| Crystal | Symmetry | Case | Functional | Result |
|---|---|---|---|---|
| rhombohedral AlMoO2 | R-3m | at 16 GPa | HSE06 | N(E) within ~0.2 eV of E_F 0.168 states/eV per atom; Fermi-surface average of v_F 9.259 10⁵ m/s |
| trigonal Gd2CN2O2 | P-3m1 | +1.5% biaxial strain in the (0001) plane | PBEsol | m_h* (harmonic average over directions) 2.805 m₀; highest spin magnetic moment among all atomic sites 6.854 μ_B; strain energy 3.899 meV atom⁻¹; average in-plane stress (tensile positive) 2.861 GPa |
| BeMg2Te3 | Cmc21 | - | r2SCAN | calculated minimum vertical band gap 3.294 eV |
| orthorhombic ReNbZr2S8 | Imm2 | -1.5% uniaxial strain along [001] | rVV10 | calculated electronic band gap 0.00 eV |